compound, space group, case, method, remark, result
ordered Si₀.₅Sn₀.₅, P6₃mc, -1% biaxial strain in the (0001) plane, GFN1-xTB (tight binding), -, wavenumber of the lowest-lying optical phonon at the Brillouin zone centre (negative if imaginary) 21.60 cm-1
delafossite YCuO₂, R3̄m, -, DFT-PBEsol, doubtful: it relaxed to a cell whose proportions differ from the given one's by over 8%, K0 127 GPa
SrRhGe₃, I4mm, -, DFT-PBEsol, -, DOS within ~0.2 eV of EF 0.349 states/eV per atom; VRH shear modulus G 40.90 GPa; isotropic Young's modulus in the Voigt–Reuss–Hill (VRH) scheme 106.7 GPa; elastic stiffness c11 143.5 GPa; elastic stiffness c12 54.80 GPa; elastic stiffness c13 67.33 GPa
In₂Ga₂N₃As, Pm, -, PET-OMAD-S (machine-learned potential), -, transverse elastic wave velocity in the polycrystal 2.740 km/s; Debye temperature from elastic constants 364.1 K